Computed values

r2SCAN+rVV10 run on M-phase (P21/c) Hf0.5Zr0.5O2 (110) film with 8 layers of metal ions and vacuum on both sides, Hf and Zr ordered in alternating planes, 2 × (O → 2 F) per face per 38 Å² surface cell (remark: not checked against measurements; the k-mesh can miss a band edge) finished: ionization energy of the surface with the higher vacuum level = 9.81 eV, ionization energy of the surface with the lower vacuum level = 9.74 eV, EA (higher-vacuum-level surface) = 5.27 eV, E_vac − E_CBM on the side where the vacuum level is lower = 5.20 eV, computed VBM–CBM gap (counting any surface states) = 4.5 eV
HSE06 on r2SCAN geometries run on amorphous In-Ga-Zn oxide (In:Ga:Zn = 2:1:1), Ga atom (bonded to 5 O; to 4 O without the defect; 3.59 Å from the defect) at an O vacancy holding one H (charge -1; as H on metal; the missing O was bonded to 2 In and 2 Zn; nearest metals Zn at 1.5 Å, Zn at 2.1 Å, In at 2.5 Å, In at 2.5 Å and In at 2.9 Å) (remark: such values missed their lab check; a learned potential made the glass; it may ionize in a larger cell; metals trap two of the electrons, and in HSE06 such forms are almost never as stable as charge +1; includes a lasting rearrangement of the glass) finished: C_Q(⁷¹Ga) = 21.3 MHz
PBEsol run on Hf-substituted anatase TiO2 (1 Hf on Ti sites per 8 formula units), (001) film at +2% biaxial strain, space group P2, the ideal anatase cell's axes a ≤ b (remark: the same calculation in r2SCAN+rVV10 missed its lab check; the cell is polar, so this may be a frozen ferroelectric's response; r2SCAN+rVV10 missed a lab check of how strain shifts anatase's soft mode) finished: soft-mode frequency (E ∥ a) = 51 cm-1, soft phonon frequency for polarization along b = 51 cm-1, soft-mode wavenumber along c = 113 cm-1, ratio of the soft-mode dielectric strength to the ionic permittivity along a = 0.10, soft-mode dielectric strength normalised to the sum over all polar phonons (E ∥ b) = 0.10, soft-mode dielectric strength normalised to the sum over all polar phonons (E ∥ c) = 0.18
r²SCAN run on non-crystalline In–Ga–Zn oxide with [In]:[Ga]:[Zn] = 3:1:2, O atom (bonded to 1 In, 1 Ga and 2 Zn; 3.04 Å from the defect) at an O vacancy (charge +2; the missing O was bonded to 2 In and 1 Ga; nearest metals In at 2.3 Å, In at 2.4 Å, Ga at 2.6 Å, Zn at 3.4 Å and Ga at 3.5 Å) (remark: such values missed their lab check; a learned potential made the glass) finished: ¹⁷O quadrupolar coupling constant C_Q = -3.16 MHz, electric-field-gradient (EFG) asymmetry η = 0.60
scalar-relativistic r2SCAN run on an isolated pair of neutral Fe and Pd atoms, lowest electronic state found, the interaction energy over the bare nuclei's repulsion (remark: not checked against measurements) finished: Coulomb screening factor for atoms 0.7 Å apart = 0.0225, Coulomb screening factor for atoms 0.8 Å apart = 0.0147, Coulomb screening factor for atoms 0.9 Å apart = 0.00985, Coulomb screening factor for atoms 1 Å apart = 0.00668, Coulomb screening factor for atoms 1.1 Å apart = 0.00454, Coulomb screening factor for atoms 1.2 Å apart = 0.00307
r2SCAN+rVV10 run on bare TiN(100), reaction Ru(dmbd)(CO)3 → Ru(dmbd)(CO)2* + CO* (Ru(dmbd)(CO)3 = tricarbonyl(2,3-dimethylbutadiene)ruthenium) at a full inhibitor layer of 3-hexyne (bound by hexyne → C6H9* + ½ H2; 2.8 per nm²), 1.78 nm² cell (remark: not checked against measurements; its electronic state is in doubt) finished: ΔE_rxn (separated reactants → adsorbed products) = 0.60 eV
transition-state theory on r2SCAN+rVV10 run on bare Cu(111), (cyclopentadienyl)tris(dimethylamido)hafnium adsorbed on a full inhibitor layer of 3-hexyne (bound by hexyne → C6H9* + ½ H2; 2.7 per nm²), 1.48 nm² cell, gas at 10 Pa (remark: not checked against measurements; the inhibitors move aside, over an unknown barrier; with estimated vibrations) finished: log10 θ_eq of the intact molecule at 250 °C, neglecting reactions = -7.9
B3LYP-D4/C-PCM with 12 explicit outer waters run on aqueous [Co(C3H2O4)(H2O)4], octahedral, quartet, ligand bound by 2 carboxyl O; ligand, in any protonation state: malonate finished: average bond distance between Co and the carboxyl O of the ligand = 2.091 Å, mean Co–O(H2O) bond length = 2.161 Å, total number of HBs donated to the outer solvating waters = 8, number of H-bonds accepted by the solute from the outer waters = 7
r2SCAN+rVV10 run on Sr-substituted polar orthorhombic ZrO2 with Sr on 3.12% of cation sites and 1.56% of the O sites vacant to compensate it, (001) film, -2% biaxial strain, Zr31SrO63 SQS cell, single domain, axis 1 = long axis, axis 3 ∥ P (fluorite reference) (remark: not checked against measurements) finished: elastic stiffness coefficient c44 (Voigt notation) = 88 GPa, elastic stiffness coefficient c55 (Voigt notation) = 92 GPa, elastic stiffness coefficient c66 (Voigt notation) = 130 GPa
transition-state theory on r2SCAN+rVV10 run on Ru(0001) (clean surface), (ethylcyclopentadienyl)(pyrrolyl)ruthenium adsorbed on a full inhibitor layer of butanethiol (bound by BuSH → C4H9S* + ½ H2; 5.7 per nm²), less one molecule per cell,, surface cell area 1.57 nm², p = 10 Pa (remark: not checked against measurements; with estimated vibrations) finished: log10 θ_eq of the intact molecule at 250 °C, neglecting reactions = -8.7
ωB97M-V//ωB97X-D3(BJ) run on reactant complex of the gas-phase protolysis Co(acac)2 + HCOOH → Co(HCOO)(acac) + Hacac, quartet; Hacac: acetylacetone (enol), acac: acetylacetonate (remark: not checked against measurements) finished: enthalpy change from the free reactants at 298 K = -51.9 kJ/mol
r2SCAN-D4//ωB97X-D3(BJ) run on gaseous Rh(O)H2⁺, triplet, rearranged, cation of: dihydridooxorhodium (remark: the singlet is spin-contaminated, so the true gap is probably about twice this) finished: singlet energy relative to the triplet (without ZPE) = 0.34 eV
LC-ωPBE-D3(BJ)/SMD//B3LYP-D4 run on hydrolytic Si–Si cleavage by solvent water at a Si(OH)F-Si edge position of the H-passivated Si10 cage mimicking Si(100), extra explicit H2O: 3, medium: pure water, mechanism: direct with no adduct (remark: this method missed its lab check) finished: largest free energy barrier at 25 °C measured from the reactants or any preceding minimum = 89.3 kJ/mol, log10 of the Eyring rate constant per bond (s⁻¹) in pure water at 25 °C = -2.8
LDA run on 2L MoSe2 (parallel, AbA/AbA), compressive normal stress of 4 GPa across the layers, letters run bottom to top, capital letters denote anions (remark: not checked against measurements) finished: total energy (enthalpy under pressure) referenced to AbA BcB stacking = 229.14 meV per unit cell, interlayer separation measured between the facing planes of atoms = 3.381 Å
harmonic transition-state theory on r2SCAN+rVV10//rev-vdW-DF2 run on CH2CHCHCH2* + O* -> CH2CHCHCH* + OH* on Rh (111) (remark: the same calculation in rev-vdW-DF2 missed its lab check on barriers; the slab's lower magnetic state isn't used) finished: 200 °C forward rate constant per site at unit coverages, log10(k/s⁻¹) = -0.6, 300 °C forward rate constant per site at unit coverages, log10(k/s⁻¹) = 1.8, 400 °C forward rate constant per site at unit coverages, log10(k/s⁻¹) = 3.5, log10(k_rev/s⁻¹) at 300 °C, per site at unit coverages = 2.7
r2SCAN+rVV10 run on organosilica glass (SiCOH) with Si:CH3 = 3:1 (model composition Si30C10O55H30), one NH3 molecule, at one cell's bottleneck, in a ring of 13 Si and 13 O atoms, centred 1.11 Å from the nearest atom of the undisturbed glass, closest contact H to H 2.08 Å, at the transition state (remark: the glass is a bond-switching model; a lower path may be missing; the top is approximate, as no saddle converged) finished: 7th highest guest harmonic frequency in the frozen-host approximation = 360 cm-1, 8th highest guest harmonic frequency in the frozen-host approximation = 320 cm-1, 9th highest guest harmonic frequency in the frozen-host approximation = 210 cm-1, 10th highest guest harmonic frequency in the frozen-host approximation = 180 cm-1, 11th highest guest harmonic frequency in the frozen-host approximation = 140 cm-1
a collision-limit estimate on r2SCAN-D4//PBE0-D3(BJ) run on gas-phase reaction MoCl3 → MoCl2 + Cl (remark: not checked against measurements) finished: log10 of the upper limit to the high-pressure-limit rate constant (s⁻¹) at 200 °C = -26.5, log10 of the upper limit to the high-pressure-limit rate constant (s⁻¹) at 300 °C = -18.9, log10 of the upper limit to the high-pressure-limit rate constant (s⁻¹) at 400 °C = -13.6
PBEsol run on Ag in Fm-3m, atomic chlorine adsorbed on the (111) surface, Cl at the A-type step, bound to 2 step-edge Ag, unreconstructed vicinal (557) surface, terrace width 14.1 Å, one Cl per 8.6 Å of step length finished: z − z(unrelaxed step edge) = 1.62 Å, lateral distance from the unrelaxed step edge (positive towards the lower terrace) = 0.90 Å, minimum Cl-Ag distance = 2.45 Å
r2SCAN+rVV10 run on β-ZrF4(100), reaction Zr(NH2)* + F* + NH3(g) → Zr(NH2)2* + HF(g) at a top Zr atom (originally bonded to 6 F), 1.54 nm² cell (remark: not checked against measurements; a state may be metastable) finished: energy change on ligand uptake = 0.95 eV
r2SCAN+rVV10 run on non-defect Hf-O bond near the interface of a-In3GaZn2O8 covered by a-HfO2, 1.7 Å into the amorphous HfO2 from interface 2, total charge 0, reaction: Hf-O + H2 → Hf-H + H-O (remark: one path at one site in one model; not checked against measurements) finished: forward barrier height = 1.13 eV, E_TS − E_FS = 0.48 eV, reaction energy = 0.65 eV
transition-state theory on optB88-vdW//r2SCAN+rVV10 run on OH-terminated amorphous Al2O3 (7.2 OH nm⁻²), reaction [C2H3O2]* + Ru(EtCp)2 → EtCp* + [C2H3O2]Ru(EtCp)* (Ru(EtCp)2 = bis(ethylcyclopentadienyl)ruthenium) at a full inhibitor layer of acetic acid (bound by AcOH + OH* → C2H3O2* + H2O; 5.4 per nm²), less one molecule per cell,, surface cell area 1.11 nm², p = 10 Pa (remark: not checked against measurements; from a constrained structure, not a true saddle; one patch of a glass that a learned potential made; the final products' energy is unknown; the reference layer relaxed to a lower form; the slab has a lower form; with estimated vibrations) finished: lg(r_net / s⁻¹) per site, competing pathways excluded, T = 150 °C = -39.8, lg(r_net / s⁻¹) per site, competing pathways excluded, T = 250 °C = -32.6, lg(r_net / s⁻¹) per site, competing pathways excluded, T = 350 °C = -27.8
r2SCAN+rVV10//rev-vdW-DF2 run on the reaction WCl6* + AlH2* → WCl5* + AlH2Cl* on W(110) (remark: the same calculation in rev-vdW-DF2 missed its lab check; only an estimate, as no saddle converged) finished: E_a relative to separately adsorbed reactants = 0.30 eV
r2SCAN ΔSCF on r2SCAN+rVV10 geometries run on pristine surface of amorphous InGaZnO4, F atom (bonded to Xe, and to Ga of the surface) of intact adsorbed XeF2, surface coverage 0.86 nm⁻² (remark: not checked against measurements; one small patch, and a learned potential made the glass; at best metastable, as a reacted form is lower) finished: initial-state term of ΔE_B(F 1s) relative to F attached to Xe in XeF2 gas = 1.88 eV
PBEsol run on Ca and Si co-doped wurtzite GaN (12.5% and 12.5% of cation sites, respectively), zero pressure, one Ga36Ca6Si6N48 SQS (remark: the same calculation in r2SCAN+rVV10 missed its lab check) finished: high-frequency dielectric constant perpendicular to the c axis = 5.85, ε_∞ parallel to c = 5.96